DFT results

| Formula | Space group | Case | Theory | Remark | Ionization energy [eV] |
|---|---|---|---|---|---|
| RhPSe | P213 | (110) surface, 8.2 Å film | LAK | - | 4.61 |
| SrFeO2Cl(110) surface | C2/m | d_slab = 10.8 Å | HSE12s | not the ground state | 6.27 |
| SrYAgSSe2(110) surface | Cmcm | d_slab = 7.8 Å | DFT (PBEsol) | - | 5.06 |
| InAlTe2 | R3m | (11-20) surface, 4.1 Å film | HSE06 hybrid DFT | doubtful: this k-mesh is coarse for a metal | 5.67 |
| CaTlTeI | - | Se dopant on an I site (Se_I) in a sheet, 1 out of 9 | DFT-LDA | doubtful | 6.23 |
| Cd3Zn2SSe4 | R3m | (11-20) surface, 8.3 Å film | optPBE-vdW | - | 5.92 |
| Na2TlPS4 | I-42m | (100) surface, 3.5 Å film | r2SCAN meta-GGA | - | 5.76 |
| NaMgCuF6 | P312 | (11-20) surface, 5.1 Å film | r²SCAN+rVV10 | doubtful: the run may have ended in a false, metastable or unconverged electronic or spin state | 8.54 |
| ordered CdS0.4Se0.6(100) surface | I-4m2 | d_slab = 8.5 Å | r²SCAN+D3(BJ) | - | 6.02 |
| Na2TiTeO6 | R-3 | (11-20) surface, 5.4 Å film | HSE06 hybrid DFT | - | 7.06 |
| ordered Rb2S0.5Se0.5(101) surface | P4/mmm | d_slab = 9.0 Å | HSE06 hybrid DFT | - | 3.46 |
| BaLaNO(11-20) surface | R3m | d_slab = 9.4 Å | PBEsol+D3 | - | 2.20 |